First-principles data

Li3MgCd4 [P-4m2]
functional: r2SCAN
average volume per atom: 19 Å³/atom